Q: What does DFT-r2SCAN give for Rb₂NiAs₂ in Cmcm, No. 63?
A: The density is 4.34 g/cm³, the energy above competing phases is -27 meV/atom and the cohesive energy is 2.89 eV/atom.

Q: What does DFT-r2SCAN give for CaSi₂Sb in C2/m, No. 12?
A: The density is 3.50 g/cm³, the energy above competing phases is 227 meV/atom, the cohesive energy is 3.81 eV/atom and the states at Fermi level is 0.14 per eV per atom.

Task: estimate the DFT-r2SCAN result for Zr₂Ta₂CuC₃ in P6₃/mmc, No. 194.
Answer: density 9.96 g/cm³, energy above competing phases 138 meV/atom, cohesive energy 7.38 eV/atom and states at Fermi level 0.38 per eV per atom

Q: What does DFT-r2SCAN give for SrZnSn₅ in Cmc2₁, No. 36?
A: The density is 5.79 g/cm³, the energy above competing phases is 49 meV/atom, the cohesive energy is 3.02 eV/atom and the states at Fermi level is 0.06 per eV per atom.